First-principles data

isolated slab with 5 metal-atom layers built from bulk P21/c Hf₀.₅Zr₀.₅O₂ in the (111) orientation, Hf/Zr alternating plane by plane, after adsorption of 1 HCl per side per 49 Å² cell by r²SCAN+rVV10 (remark: not checked against measurements; sensitive to the arrangement of H) => mean cation–O bond length for 4-coordinate O on the higher-vacuum-level side 2.20 Å, mean Bader charge on O atoms coordinated to 4 cations on the higher-vacuum-level face -1.34 e, mean bond length of OH with 2 nearest-neighbour cations at the face of higher vacuum energy 2.13 Å, mean Bader charge on OH coordinated to 2 cations on the higher-vacuum-level side -0.69 e
β-Ga2O3 in C2/m, Fe on Ga's site next to interstitial H, charge +1, spin 5/2, on the Ga site with 6 O at a mean 2.00 Å, about Cs symmetry, nucleus: Ga with 6 O at 1.93 to 2.08 Å, 3.06 Å from the atom with the most spin, mean of 2 alike by r²SCAN on HSE06 geometries (remark: the isotropic part lacks core polarization; in a test radical the isotropic part was over 25% off the all-electron value) => A_iso(⁶⁹Ga) 4.91 MHz, dipolar hyperfine coupling T(⁶⁹Ga) (A∥ = A_iso + 2T) 0.75 MHz